First-principles data

Y0.108Sc0.892N (Fm-3m), disordered solid solution
functional: hybrid DFT (HSE06)
computed energy gap: 0.9 eV

Rh0.5Ga1.5Se3 (Cc), disordered solid solution
functional: hybrid DFT (HSE06)
remark: The cell didn't keep the structure that is given, since its atoms moved up to 1.0 Å from their sites, so its values are those of a distorted form
computed energy gap: 0.6 eV